HSE06@PBE predicts that CaMg2AsBi (P3m1, #156) has a calculated direct gap Eg,dir of 1.201 eV.